First-principles data

compound	case	functional	result
gaseous Zr(OMe)4(PH3)⁺	doublet, in loosely held pieces, cation of: tetramethoxo(phosphine)zirconium	ωB97X-D3(BJ)	Hirshfeld charge on the Zr atom 0.93 e; Hirshfeld spin population on the Zr atom 0.00
gaseous Zr(GeH3)(NMe2)3⁻	doublet, anion of: tris(dimethylamido)(germyl)zirconium	ωB97X-D3(BJ)	Hirshfeld charge on the Zr atom 0.44 e; Hirshfeld charge on the germyl ligand -0.48 e; least positive Hirshfeld charge on one dimethylamido ligand -0.35 e; most positive Hirshfeld charge on one dimethylamido ligand -0.29 e; Hirshfeld spin population on the Zr atom 0.74; Hirshfeld spin population on the germyl ligand 0.11